Simulation summary

HfZr2N4 in Imma, orthorhombic; r2SCAN (remark: doubtful: it includes the strain energy of another functional's geometry); E_mix (ref. Hf3N4 and Zr3N4, both Fd-3m) -6.874 meV atom⁻¹
ordered Hf0.5Zr2.5N4 in R-3m, rhombohedral; LDA (remark: doubtful: it includes the strain energy of another functional's geometry); E_mix (ref. Hf3N4 and Zr3N4, both Fd-3m) -2.603 meV atom⁻¹